We ran PBEsol+DMFT on L12 TiPd3 and found that its largest lasting moment of a d shell in the paramagnet is 0.206 μB, its largest instantaneous moment of a d shell is 1.603 μB and its mass enhancement of the quasiparticles is 1.225.
We ran PBEsol+DMFT on ilmenite-type ZnTiO3 in R-3 and found that its largest lasting moment of a d shell in the paramagnet is 0.054 μB and its largest instantaneous moment of a d shell is 1.172 μB.
We ran PBEsol+DMFT on AlB2-type TiB2 in P6/mmm and found that its largest lasting moment of a d shell in the paramagnet is 0.000 μB, its largest instantaneous moment of a d shell is 1.552 μB and its mass enhancement of the quasiparticles is 1.087.
We ran PBEsol+DMFT on CoAl4 in I4/mmm and found that its largest lasting moment of a d shell in the paramagnet is 0.140 μB, its largest instantaneous moment of a d shell is 1.298 μB and its mass enhancement of the quasiparticles is 1.177.
When VFePtPd in I-4m2 is calculated with PBEsol+DMFT, the largest lasting moment of a d shell in the paramagnet is 2.176 μB and the largest instantaneous moment of a d shell is 2.565 μB.
We ran PBEsol+DMFT on Sc5Nb2O12 in C2/m (on the lattice of La5Nb2O12) and found that its largest lasting moment of a d shell in the paramagnet is 0.178 μB, its largest instantaneous moment of a d shell is 1.403 μB and its mass enhancement of the quasiparticles is 1.266.
When CrB2 in R-3m is calculated with PBEsol+DMFT, the largest lasting moment of a d shell in the paramagnet is 0.182 μB, the largest instantaneous moment of a d shell is 1.859 μB and the mass enhancement of the quasiparticles is 1.216.
When YTiAg4 in Cmmm (on the lattice of YScAg4) is calculated with PBEsol+DMFT, the largest lasting moment of a d shell in the paramagnet is 0.936 μB, the largest instantaneous moment of a d shell is 1.852 μB and the mass enhancement of the quasiparticles is 1.886.
When SnMn2S6 in P-3m1 (on the lattice of TiMn2S6) is calculated with PBEsol+DMFT, the largest lasting moment of a d shell in the paramagnet is 3.156 μB and the largest instantaneous moment of a d shell is 3.391 μB.
We ran PBEsol+DMFT on Ta2TiWC2 in P3m1 and found that its largest lasting moment of a d shell in the paramagnet is 0.000 μB, its largest instantaneous moment of a d shell is 1.524 μB and its mass enhancement of the quasiparticles is 1.032.
When Co5IrNi3 in P31m is calculated with PBEsol+DMFT, the largest lasting moment of a d shell in the paramagnet is 0.882 μB, the largest instantaneous moment of a d shell is 1.661 μB and the mass enhancement of the quasiparticles is 2.148.
We ran PBEsol+DMFT on hexagonal close-packed Rh (at 8 GPa) and found that its largest lasting moment of a d shell in the paramagnet is 0.163 μB, its largest instantaneous moment of a d shell is 1.326 μB and its mass enhancement of the quasiparticles is 1.238.